Q: What does B2GP-PLYP-D3(BJ)//ωB97X-D3(BJ) give for NO⁻ formation from gaseous Co(CO)2(NO)(OH2) by electron-induced ion-pair dissociation, leaving Co(CO)2(OH2)⁺ (remark: not checked against measurements)?
A: The thermochemical threshold Eth(0 K) is 7.53 eV.

Task: estimate the PBE0-D3(BJ)//ωB97X-D3(BJ) result for gas-phase CO⁺ formation via e⁻ + Fe(CO)3 → Fe(CO)2 + CO⁺ + 2e⁻ (remark: not checked against measurements).
Answer: thermochemical threshold Eth(0 K) 15.48 eV

Q: What does r2SCAN-D4//ωB97X-D3(BJ) give for the gas-phase dissociative electron attachment e⁻ + GaMe3(PMe3) → GaMe3⁻ + PMe3 (remark: not checked against measurements)?
A: The thermochemical threshold Eth(0 K) is 0.86 eV.

Q: What does r2SCAN-D4//ωB97X-D3(BJ) give for the gas-phase ion-pair formation e⁻ + AgCl(PMe3) → AgCl⁻ + PMe3⁺ + e⁻ (remark: not checked against measurements)?
A: The thermochemical threshold Eth(0 K) is 7.91 eV.

Q: What does r2SCAN-D4//ωB97X-D3(BJ) give for the gas-phase dissociative ionization e⁻ + SiHFCl → SiHCl + F⁺ + 2 e⁻ (remark: not checked against measurements)?
A: The thermochemical threshold Eth(0 K) is 22.92 eV.

Q: What does ωB97M-V//ωB97X-D3(BJ) give for the gas-phase dissociative electron attachment e⁻ + CClBrI → CClBr + I⁻ (remark: not checked against measurements)?
A: The thermochemical threshold Eth(0 K) is -1.35 eV.

Q: What does B2GP-PLYP-D3(BJ)//ωB97X-D3(BJ) give for the gas-phase dissociative electron attachment e⁻ + C2F5COF → CF3CF2CO + F⁻ (parent molecule: pentafluoropropionyl fluoride) (remark: not checked against measurements)?
A: The thermochemical threshold Eth(0 K) is 1.59 eV.

Task: estimate the CCSD(T)//ωB97X-D3(BJ) result for gas-phase SiH3⁺ formation via e⁻ + Bi(SiH3)3 → Bi(SiH3)2 + SiH3⁺ + 2e⁻ (remark: not checked against measurements).
Answer: thermochemical threshold Eth(0 K) 10.30 eV

Q: What does r2SCAN-D4//ωB97X-D3(BJ) give for the gas-phase dissociative ionization e⁻ + ZrCpH3 → ZrH3⁺ + Cp + 2 e⁻ (remark: not checked against measurements)?
A: The thermochemical threshold Eth(0 K) is 12.02 eV.

Task: estimate the B2GP-PLYP-D3(BJ)//ωB97X-D3(BJ) result for dissociative ionization of gas-phase YOCl by electron impact to give YO⁺ + Cl + 2e⁻ (remark: not checked against measurements).
Answer: thermochemical threshold Eth(0 K) 10.79 eV

Task: estimate the B2GP-PLYP-D3(BJ)//ωB97X-D3(BJ) result for dissociative ionization of gas-phase C2F3Br by electron impact to give CF2CBr⁺ + F + 2e⁻ (parent molecule: bromotrifluoroethylene) (remark: this method's mean absolute error is over its lab check's limit; a ground state's spin is unsure).
Answer: thermochemical threshold Eth(0 K) 14.14 eV

Task: estimate the ωB97M-V//ωB97X-D3(BJ) result for the gas-phase reaction e + OsO2Cl2 → OsO2Cl + Cl⁺ + 2e (remark: not checked against measurements).
Answer: thermochemical threshold Eth(0 K) 15.44 eV